Formula, Space group, Case, Method, Calculated minimum vertical band gap [eV]
Ca8BiSbTe4Br2, C222, -, PBEsol, 0.365
B6P5As, Cm, shear strain of +3.38% between the [001] and [010] directions, M08-HX, 4.255